Calculated properties

With r2SCAN, we obtain for polar orthorhombic ZrO2 (space group 29) with cation-site Ca at 3.12% and compensating O vacancies on 1.56% of the O sublattice (single-domain (111) epitaxial film at -3% in-plane biaxial strain, single Zr31CaO63 SQS, 1 ∥ long axis, 3 ∥ polarization defined relative to the fluorite phase) (remark: not checked against measurements) a piezoelectric constant d33,f of a clamped film (along its normal) of -7.33 pm/V.
With transition-state theory on ωB97M(2)//PBE0-D3(BJ) with Lindemann falloff, we obtain for the gas-phase reaction Al(CH3)3 → Al(CH2)(CH3) + CH4 (remark: the same calculation in ωB97M-V missed its lab check on main-group rates) a log10 of the rate constant in s⁻¹ (300 °C, in 100 Pa of N2) of -17.0.
With RPBE, we obtain for niobium at the coincidence-lattice interface of molybdenum (110) with the titanium-terminated (111) face of TiN (areal solute density 1/0.98 nm⁻², commensurate 14:13 surface cells, θ = 0.8°, ε(TiN) = 0.2%, -2.7%) (remark: not checked against measurements; an idealized interface, with no sites tried inside the TiN) a segregation energy from a substitutional site in bulk Mo (negative if bound) (most stable site) of 0.07 eV.
Calculations on Sc on In's site in ZnInGaO4 in R3m (ordered model, neutral, 1e20 defects/cm³, averaged over directions) with PBEsol (partly with r2SCAN force constants) + T-matrix and Boltzmann transport (remark: the same calculation in r2SCAN missed its lab check; the real, disordered material conducts heat much less well) yield a lattice thermal conductivity at 200 K of 37.4 W/(m K), a lattice thermal conductivity at 400 K of 15.5 W/(m K) and a lattice thermal conductivity at 600 K of 9.74 W/(m K).